Bi2Se3(0001)/Ag2O3(110) by r2SCAN+rVV10 => work of separation 1.16 J/m2, smallest cross-interface atomic separation 1.72 Å, interface dipole potential step ΔV -1.41 eV
Bi0.5Y0.5ScO3/Pb0.5Ca0.5HfO3 heterostructure, coherently strained to (001)-oriented Bi0.5Y0.5ScO3 by a dielectric-dependent hybrid + spin-orbit coupling (remark: this method failed a lab check: barrier for electrons) => electron barrier from Bi0.5Y0.5ScO3 into Pb0.5Ca0.5HfO3 0.253 eV
RhF3(01-12)/rhombohedral Al2O3(01-12) by r2SCAN+rVV10 => work of separation 1.77 J/m2, smallest cross-interface atomic separation 1.72 Å, interface dipole potential step ΔV 2.19 eV
Cd2SeTe(001) covered by YSb by r2SCAN with HSE06 band edges (remark: this method failed a lab check: a barrier's change between two contacts on one III–V crystal; this method failed a lab check: a barrier's change between two nitrides or other such compounds on Si or Ge) => Schottky barrier Φn -0.02 eV, Schottky barrier Φp 1.12 eV